First-principles data

| crystal | space group | method | lattice constant a [Å] | lattice constant c [Å] |
|---|---|---|---|---|
| InGa<sub>4</sub>AlAs<sub>6</sub> | No. 156 | GGA-PBEsol | 4.052 | 20.08 |